DFT results

Crystal & System & Theory & Remark & Result \\
\hline
clean 2×1-reconstructed Si(001) surface with one C impurity just beneath the reaction site & reaction PH3(g) → PH2* + H* (dissociative adsorption) at the two atoms of one dimer (bare Si and bare Si), A = 2.36 nm² per surface cell & transition-state theory on r2SCAN+rVV10 & this method missed its lab check on barriers & lg(r/s⁻¹) per free surface site, gas → TS, 1 Torr, 800 °C 4.5; lg(r/s⁻¹) per free surface site, gas → TS, 1 Torr, 1000 °C 4.2 \\
bare W(110) & F atom (bonded to 3 W of the surface; one of 2 alike) of reacted NF3 (split into N (on W) and 3 × F (on W)), coverage 0.88 per nm² & PBEsol ΔSCF on r2SCAN+rVV10 geometries & its lab check passed, but had no case like this; other products may be lower & F 1s XPS peak position on a Fermi-referenced binding-energy scale calibrated with one measured line 685.09 eV \\